ωB97M-V//ωB97X-D3(BJ) gives gaseous Mo(NtBu)H (name: (tert-butylimido)hydridomolybdenum) (remark: not checked against measurements; a ground state's spin is unsure) an adiabatic electron affinity (AEA) of 0.91 eV and a vertical photodetachment energy of the anion of 0.94 eV.

r²SCAN predicts that the non-polar Pbcn phase of HfO2 with 6.25% of the cations replaced by Nd and 1.56% of the O sites vacant for charge compensation (zero stress, one Hf30Nd2O63 special quasirandom structure (SQS)) (remark: not checked against measurements) has a shortest axis of the pseudocubic unit cell of 4.959 Å, an intermediate pseudocubic lattice constant of 5.237 Å and a length of the longest pseudocubic cell edge of 5.711 Å.

r²SCAN+rVV10 predicts that rutile TiO2 with 1 Mg for Ti and 1 O vacancy in 8 formula units (lowest arrangement found, (101) film clamped to the lattice of IrO2, space group P1) (remark: not checked against measurements; for one orientation of the dopants) has an O weight at the valence band maximum (VBM) of 0.98, a fraction of Ti character at the bottom of the conduction band of 0.94 and a fraction of O character at the bottom of the conduction band of 0.06.

PBEsol gives tetragonal (P42/nmc) ZrO2 with Sr on 3.12% of the cation sites and compensating vacancies on 1.56% of the O sites (clamped to the polar phase's (001) plane at +1% biaxial strain, in its own lowest orientation, one quasi-random Zr31SrO63 cell) (remark: not checked against measurements; the tetragonal cell is distorted, and is tetragonal only on average) an average high-frequency dielectric constant ε_∞ of 5.39.

ωB97M-V/SMD//B3LYP-D4 predicts that Si–N bond rupture in the Si(OSiH3)2(NH2)-NHSiH3 cluster model of silicon oxynitride on acid hydrolysis by H3O⁺ in aqueous medium (associative attack at 1 molar etchant, with 3 more water molecules included explicitly) (remark: this method missed its lab check; ωB97M-V's Si-N barriers are far below those from measured etch rates) has a largest free energy barrier at 25 °C measured from the reactants or any preceding minimum of 23.7 kJ/mol, a log10 k (Eyring, per bond, k in s⁻¹, 25 °C, 1 M etchant) of 8.6 and a base-10 logarithm of the second-order rate constant per bond in L/(mol·s) from the Eyring equation at 25 °C and infinite dilution of 8.6.

r²SCAN+rVV10 gives the monoclinic P21/c phase of HfO2 with 12.5% substitutional W on the cation sublattice, compensated by vacancies on 6.25% of the same sublattice (zero stress, one Hf26W4O64 special quasirandom structure (SQS)) a beta angle of the monoclinic unit cell of 99.7 ° and an average volume per cation of 33.98 Å³.

HSE06-D3(BJ)//r²SCAN+rVV10 gives a neutral O atom on C's site in 4H-SiC(000-1) with hydrogen surface termination (computational cell spanning 0.98 nm^2) (remark: includes a rearrangement of the surface; its k-points omit Γ, so the gap may be too wide) a calculated gap of the thin slab with its surface states (with O in the fifth atomic layer) of 1.26 eV, a highest occupied level of the slab (with O in the fifth atomic layer, relative to vacuum) of -1.98 eV and a lowest unoccupied level of the slab (with O in the fifth atomic layer, relative to vacuum) of -0.72 eV.

r²SCAN gives one impact of a neutral 35 eV Ar atom on clean Ru(0001) (incident along the normal, aimed at a point 0.1 Å from the middle of the widest gap between the top atoms, on a line that passes 1.46 Å from Ru at the top and 1.58 Å from Ru at the top, slab at 0 K, at the moment of the greatest force on the projectile) (remark: not checked against measurements; one trajectory, not a mean) a potential energy relative to the slab at rest and the projectile at infinity of 18.43 eV.

rev-vdW-DF2 gives Ir(cyclo[CCHCHCHCH]) adsorbed on Al/Ir-terminated IrAl(110) a net Bader charge of the adsorbate of -0.68 e, a Δφ on adsorption at 1.02 nm² per adsorbate of -1.15 eV and a highest harmonic vibrational frequency of the adsorbate of 3152 cm-1.

r²SCAN+rVV10 predicts that the removal of one surface atom as AlF3(g) on α-Al2O3(0001) bearing 15.3 bridging OH groups per nm², after uptake of 5.8 HF per nm² (in-plane supercell area: 1.37 nm2) (remark: not checked against measurements; a rebuilt layer, which a real surface needn't reach; an upper bound) has an energy of removal at the most favourable site found, using surface ligands where any are needed of 4.85 eV.

r²SCAN ΔSCF on r²SCAN+rVV10 geometries predicts that a surface O atom (bonded to 3 Zn, and to Hf of the adsorbate; 1.7 Å below the adsorbate-free surface's top heavy atom) beside reacted HfCl4 (split into Cl3Hf (on F, O and Zn) and Cl (on Zn)) on fluorinated wurtzite ZnO(10-10), with 11.9 F per nm² (at a coverage of 0.75/nm²) (remark: its lab check passed, but had no case like this; the surface is metastable, as it has a lower form; other products may be lower) has an O 1s core-level binding energy (CLBE, from the surface's pre-adsorption vacuum level, aligned to one measured peak) of 537.50 eV, an O 1s chemical shift referenced to the substrate's own O 1s line of 0.33 eV, a ΔBE_initial(O 1s) vs. substrate peak of 0.10 eV and a final-state (screening) contribution to the O 1s binding energy shift from the substrate line of 0.23 eV.

harmonic transition-state theory on RPBE//rev-vdW-DF2 gives the dissociation of adsorbed CH3CHCH2 into adsorbed CH2CHCH2 and H on Co(0001) a log10 k_fwd (s⁻¹) at 200 °C of 6.5, a log10 k_fwd (s⁻¹) at 300 °C of 7.6, a log10 k_fwd (s⁻¹) at 400 °C of 8.4, a log10(k_rev/s⁻¹) at 300 °C, per site at unit coverages of 6.7 and a log10 of the reactive sticking coefficient at 300 °C of -9.4.

ωB97M-V//ωB97X-D3(BJ) predicts that the gas-phase dissociation ZrCpH3⁺ (rearranged) → ZrH3 + Cp⁺ (remark: not checked against measurements) has a dissociation energy D_0 of 5.74 eV.

rev-vdW-DF2//r²SCAN+rVV10 gives SiCl4 on a 2×2 InP(100) surface terminated in P dimers, one H per dimer (undissociated, 0.72 molecules/nm²) (remark: not checked against measurements; at best metastable, as a reacted form is lower in r2SCAN+rVV10) an E_slab+ads − E_slab − E_ads,free of -0.42 eV.

RPBE gives TiN [Fm-3m] (in compression along [110], other stresses relaxed) a compressive true stress σ_true at 12% compressive strain of 66.8 GPa, a compressive true stress σ_true at 14% compressive strain of 80.9 GPa, a compressive true stress σ_true at 16% compressive strain of 94.3 GPa and a compressive true stress σ_true at 18% compressive strain of 105.4 GPa.

r²SCAN gives the 12 O atoms (those within 4 Å of the defect) at an O vacancy holding one H (charge +1; as H on metal; the missing O was bonded to 2 In, 1 Ga and 1 Zn; nearest metals Ga at 1.7 Å, Zn at 2.0 Å, In at 2.6 Å, In at 2.9 Å and Ga at 3.2 Å) in reduced-density amorphous InGaZnO4 (ρ = 5.53 g cm⁻³) (remark: not checked against measurements; a learned potential made the glass; without the cell's charged background, about 0.2 eV higher per unit of positive charge) an initial-state ⟨E_B(defect) − E_B(no defect)⟩ for the O 1s level of the same atoms of 0.12 eV.